First-principles data

monolayer ZrNCl on TiC(100) by r2SCAN+rVV10 with HSE06 band edges (remark: this method failed a lab check: a barrier's change between two contacts, against spectra) → electron barrier 0.213 eV, hole barrier 2.67 eV
Rh(111)/zircon-type ZrSiO₄(101) stack by r2SCAN+rVV10 with HSE06 band edges → electron barrier 3.50 eV
Fm-3m PtIn2(111) on F-43m ZnSe(110) by r2SCAN+rVV10 with HSE06 band edges (remark: this method failed a lab check: a barrier's change between two metals on one substrate) → electron barrier 1.14 eV, hole barrier 1.20 eV
hexagonal NbN(101̄0) deposited on antifluorite Na₂Te(111), fit 2 by r2SCAN+rVV10 with HSE06 band edges (remark: this method failed a lab check: a barrier's change between two metals on one substrate) → electron barrier 2.47 eV, hole barrier 0.253 eV
Fm-3m TaN(100) on Pna21 BeSiN2(010) by r2SCAN+rVV10 with HSE06 band edges (remark: this method failed a lab check: a barrier's change between two metals on one substrate) → electron barrier 3.25 eV, hole barrier 3.25 eV
cubic HfN(100) deposited on cubic Xe(100) by r2SCAN+rVV10 with HSE06 band edges (remark: this method failed a lab check: a barrier's change between two metals on one substrate) → electron barrier 0.723 eV, hole barrier 6.25 eV
α-Al(111) deposited on trigonal La₂O₂S(011̄1) by r2SCAN+rVV10 with HSE06 band edges (remark: this method failed a lab check: a barrier's change between two metals on one substrate) → electron barrier 0.898 eV, hole barrier 3.19 eV
tetragonal Pt₃Ge(112) deposited on trigonal MgO₂H₂(0001), fit 2 by r2SCAN+rVV10 with HSE06 band edges (remark: this method failed a lab check: a barrier's change between two metals on one substrate) → electron barrier 3.65 eV, hole barrier 2.90 eV